Simulation summary

Formula  Space group  Case  Functional  E_f(q = +1, EF = E_VBM) [eV]  E_f(q = 0, EF = E_VBM) [eV]  E_f(q = -1, EF = E_VBM) [eV]
dicalcium plumbide  #62  H_i, at the allowed chemical potentials that minimize its formation energy  r2SCAN with HSE06 band edges  1.40  0.62  0.63